Calculated properties

The mean spectrum of 8 random O atoms in a-InGaZnO4 (low density, 5.53 g/cc) (melt-quench model no. 5, without defects, 1 eV smearing, energy calibration from the experimental ZnO peak position) was studied in LAK with a full core hole on r2SCAN geometries (remark: such values missed their lab check; a learned potential made the glass), where its O K-edge absorption onset at a cross section of 0.25 Mb equals 531.98 eV, its O K-edge XAS centroid (528–548 eV) equals 538.56 eV and its oxygen K-shell absorption peak energy E_p (only peak) equals 534.2 eV.

Within RPBE//rev-vdW-DF2, *SiClCH3 → *SiCH3 + *Cl on the Co/Si-terminated CoSi2(110) facet is found to have a forward activation barrier from the adsorbed reactant of 0.22 eV.

The V_As-B_Ga complex in GaAs (net spin moment: 1 μB for charge 0, 0 μB for charge -1, metastable defect configuration for charge 0) was studied in r2SCAN (remark: the same atoms are lower as another defect; the pair isn't bound at some charges; this method missed its lab check), where its charge-state transition level (0/1−) referenced to the VBM equals 0.69 eV and its charge-state transition level (0/1−) under the CBM equals 0.27 eV.

Within rev-vdW-DF2, Al(C2H5)3 adsorbed on Al/Ni-terminated NiAl(110) precovered with 3.0 (EtCp) per nm² (slab cell with a surface area of 1.64 nm²) (remark: this method missed its lab check on clean surfaces; it may split as it lands) is found to have an adsorption energy (negative values indicate binding) of -1.11 eV.

the C_O-H complex near the amorphous Al2O3/bixbyite In2O3(001) interface (6.2 Å away from interface 1, within the bixbyite In2O3) was studied in r2SCAN (remark: one site in one model; includes a wider rearrangement of the stack; not checked against measurements), where its binding energy (positive if bound) relative to interstitial H 7.3 Å into the bixbyite In2O3 (Fermi level at the CBM of bixbyite In2O3) equals 0.37 eV.

the reactant complex of the gas-phase ligand exchange Cu(iPr-amd) + SiH2Cl2 → CuH + SiHCl2N(C(CH3)(NCH(CH3)2))(CH(CH3)2) (singlet; iPr-amd: N,N'-diisopropylacetamidinate) was studied in ωB97X-D3(BJ), where its Si–N distance (bond formed in the reaction) equals 1.92 Å and its MBO(Si–N) for the bond formed during the reaction equals 0.73.

a polar o-phase (Pca21) Hf0.5Zr0.5O2 (100) film with 6 layers of metal ions and vacuum on both sides (polar axis c, Hf and Zr in alternate planes, 1×2 cell, bare, doped with 1 La for Hf and 1 interstitial H per 51 Å² cell, dopants in the middle layers) was studied in r2SCAN+rVV10 (remark: not checked against measurements), where its average bond-vector distortion on doping, cation layer 1 counted from the higher-vacuum-level face of the undoped film equals 0.20 Å, its average bond-vector distortion on doping, cation layer 2 counted from the higher-vacuum-level face of the undoped film equals 0.28 Å, its average bond-vector distortion on doping, cation layer 3 counted from the higher-vacuum-level face of the undoped film equals 0.26 Å, its average bond-vector distortion on doping, cation layer 4 counted from the higher-vacuum-level face of the undoped film equals 0.11 Å, its average bond-vector distortion on doping, cation layer 5 counted from the higher-vacuum-level face of the undoped film equals 0.04 Å and its average bond-vector distortion on doping, cation layer 6 counted from the higher-vacuum-level face of the undoped film equals 0.02 Å.

the oxidation by aqueous H2O2 of the Si–Si bond in silicon modeled as a SiF3–SiH2F cluster (3 additional explicit water molecules, 1 M etchant, stepwise oxidation) was studied in ωB97M-V/SMD//B3LYP-D4 (remark: this method missed its lab check), where its Gibbs free energy of the product complex relative to the separated reactants at 25 °C equals -567.5 kJ mol⁻¹.